First-principles data

Task: estimate the DFT-r2SCAN result for N6 Ti1 Zr5 (No. 12).
Answer: plasma energy in r2SCAN 7.67 eV, resistivity at 300 K of a square wire 8 nm wide in r2SCAN 29.2 μΩ cm, phonon-limited resistivity at 77 K by Ziman's formula in r2SCAN 2.08 μΩ cm, Drude lifetime of the electrons at 300 K in r2SCAN 4.2 fs, rise of the phonon-limited resistivity with temperature at 300 K in r2SCAN 0.413 % per K and ratio of the highest to the lowest resistivity by direction in r2SCAN 1.09

Q: What does r²SCAN+rVV10 give for Sc3Mg2Zr (P4/mmm)?
A: The density is 3.24 g/cm³, the energy above competing phases is 7 meV/atom, the cohesive energy is 3.73 eV/atom and the states at Fermi level is 0.81 per eV per atom.